Simulation summary

| compound | space group | case | theory | remark | result |
|---|---|---|---|---|---|
| baddeleyite-type hafnium dioxide | - | S atom occupying an O lattice site complexed with a F interstitial | HSE | S_O–F_i(+3) can rearrange into a lower defect; S_O–F_i can rearrange into a lower defect; the host may rearrange around S_O–F_i(+3); F_i can rearrange into a lower defect | Eb ((S_O–F_i)••• formed from S_O•••• + F_i′, energy released on pairing) 2.31 eV |
| α-Al2O3 | R-3c | Zn on Al's site next to interstitial Cu | HSE | the host may rearrange around Zn_Al–Cu_i(-2); Zn_Al–Cu_i can rearrange into a lower defect; the host may rearrange around Cu_i(-1) | Eb (Fermi energy at the conduction band edge, energy released on pairing) 0.16 eV |
| HZO | Pc, monoclinic | Mg atom occupying a Hf lattice site complexed with a W atom occupying a Hf lattice site, an ordered alloy | PBE0 | some electrons of Mg_Hf–W_Hf(-5) may be the host's own; Mg_Hf–W_Hf(-5) may not be converged; some electrons of W_Hf(-3) may be the host's own | Eb ((Mg_Hf–W_Hf)′′′′′ formed from Mg_Hf′′ + W_Hf′′′, energy released on pairing) -0.68 eV |
| bixbyite indium sesquioxide | - | Mg atom occupying an In lattice site complexed with a N atom occupying an O lattice site | PBE0 | the host may rearrange around Mg_In–N_O(+4) | Eb ((Mg_In–N_O)•••• formed from Mg_In× + N_O••••, energy released on pairing) 2.42 eV |
| wurtzite ZnO | P63mc | Al on Zn's site next to F on O's site | PBE0 | - | Eb ((Al_Zn–F_O)•• formed from Al_Zn• + F_O•, energy released on pairing) -0.80 eV |
| diamond cubic silicon | - | B substitutional complexed with a Zn substitutional | r²SCAN | - | Eb ((B_Si–Zn_Si)× formed from B_Si′ + Zn_Si•, energy released on pairing) 0.25 eV; Eb ((B_Si–Zn_Si)′ formed from B_Si′ + Zn_Si×, energy released on pairing) 0.07 eV; Eb ((B_Si–Zn_Si)′′ formed from B_Si′ + Zn_Si′, energy released on pairing) -0.31 eV |
| zincblende gallium(III) arsenide | F-43m, cubic | Se atom occupying an As lattice site complexed with a H interstitial | HSE | - | Eb ((Se_As–H_i)•• formed from Se_As• + H_i•, energy released on pairing) -0.38 eV; Eb ((Se_As–H_i)× formed from Se_As• + H_i′, energy released on pairing) 0.79 eV |
| m-zirconium oxide | - | Al atom occupying a Zr lattice site complexed with a N atom occupying an O lattice site | HSE | Al_Zr–N_O(+6) has rearranged away from the named sites; Al_Zr–N_O(+6) may not be converged; the host may rearrange around Al_Zr(+1) | Eb ((Al_Zr–N_O)•••••• formed from Al_Zr• + N_O•••••, energy released on pairing) 3.39 eV |
| alpha-quartz silicon dioxide | P3_221, trigonal | B atom occupying a Si lattice site complexed with a Sn atom occupying a Si lattice site | PBE0 | - | Eb ((B_Si–Sn_Si)× formed from B_Si× + Sn_Si×, energy released on pairing) 0.36 eV |
| β-gallia | C2/m, monoclinic | C atom occupying an O lattice site complexed with a Mg atom occupying a Ga lattice site | HSE | the host may rearrange around C_O–Mg_Ga(+3) | Eb ((C_O–Mg_Ga)••• formed from C_O•••• + Mg_Ga′, energy released on pairing) 1.04 eV |
| wurtzite gallium(III) nitride | - | O atom occupying a N lattice site complexed with a N interstitial | HSE | O_N–N_i(-2) has rearranged away from the named sites | Eb (Fermi energy at the conduction band edge, energy released on pairing) 2.16 eV |
| wurtzite AlN | P63mc | Mg on Al's site next to a vacancy of Al | HSE | Mg_Al–v_Al(+2) can rearrange into a lower defect; the host may rearrange around Mg_Al–v_Al(+2); Mg_Al–v_Al can rearrange into a lower defect; v_Al can rearrange into a lower defect | Eb ((Mg_Al–v_Al)•• formed from Mg_Al× + v_Al• + h⁺, energy released on pairing) 0.53 eV |
| HfSiO4 | I41/amd | P on Si's site next to interstitial H | r²SCAN | - | Eb ((P_Si–H_i)•• formed from P_Si• + H_i•, energy released on pairing) -0.37 eV; Eb ((P_Si–H_i)× formed from P_Si• + H_i′, energy released on pairing) 0.64 eV; Eb ((P_Si–H_i)′′ formed from P_Si′ + H_i′, energy released on pairing) 0.14 eV |
| β-Si3N4 | P63/m | B on Si's site next to B on Si's site | HSE | - | Eb ((B_Si–B_Si)′ formed from B_Si′ + B_Si×, energy released on pairing) 0.36 eV; Eb ((B_Si–B_Si)′′ formed from B_Si′ + B_Si′, energy released on pairing) -0.75 eV |
| 4H-silicon carbide | - | Ga atom occupying a Si lattice site complexed with a Mg atom occupying a Si lattice site | HSE | - | Eb (Fermi energy at the valence band edge, energy released on pairing) 0.19 eV; Eb (Fermi energy at mid-gap, energy released on pairing) -0.71 eV; Eb (Fermi energy at the conduction band edge, energy released on pairing) -1.01 eV; Eb (neutral defects, energy released on pairing) 0.51 eV |
| h-boron nitride | P6_3/mmc, hexagonal | N on the B site complexed with a missing B atom | HSE | the host may rearrange around N_B–v_B(-3); N_B–v_B(-3) may not be converged; v_B(-3) may not be converged; v_B can rearrange into a lower defect | Eb ((N_B–v_B)′′′ formed from N_B× + v_B′′′, energy released on pairing) 1.13 eV |
| cubic cadmium telluride | - | missing Cd atom complexed with a missing Te atom | HSE | - | Eb (Fermi energy at the valence band edge, energy released on pairing) 0.74 eV; Eb (Fermi energy at mid-gap, energy released on pairing) 1.62 eV; Eb (Fermi energy at the conduction band edge, energy released on pairing) 0.86 eV; Eb (neutral defects, energy released on pairing) 2.80 eV |
| hexagonal La2O3 | P-3m1 | N on O's site next to Si on La's site | PBE0 | - | Eb ((N_O–Si_La)× formed from N_O′ + Si_La•, energy released on pairing) 0.58 eV; Eb ((N_O–Si_La)′′ formed from N_O′ + Si_La′, energy released on pairing) 0.39 eV |